Computed values

crystal; space group; case; functional; result
Tl3SbTe3; R3m; -; DFT-PBEsol; "C11 27.99 GPa; C12 9.17 GPa; C13 22.54 GPa; C33 25.89 GPa; C44 9.55 GPa"
ZrSSe; P3m1; uniaxially strained by +2.4% along [11-20]; PET-OMAD-S+D3(BJ) (machine-learned potential); V/N 21.8 Å³ per atom
ZnSn3O4; I4mm; uniaxially strained by -1% along [001]; PBE+U+D3(BJ)-ATM; V/N 17.1 Å³ per atom
K2TaNbO6; P4/mmm; -; DFT (LDA); computed smallest direct gap 1.848 eV